Computed values

Stillinger-Weber (force field) predicts that Zn4Te2SSe (P1) has a shear modulus (VRH average) of 32.78 GPa, a VRH Young's modulus of 86.76 GPa, a Γ-point frequency of the computational cell's topmost phonon branch of 415.3 cm⁻¹, an energy relative to the Amm2 ordering of -1.570 meV per atom, a polycrystalline Poisson's ratio ν (Hill average) of 0.323 and a polycrystalline longitudinal elastic wave velocity v_l of 4.902 km s⁻¹.